Computed values

Q: What does r²SCAN give for LaMnSiN (P4/nmm)?
A: The net magnetic moment μ is 0.00 μ_B/atom.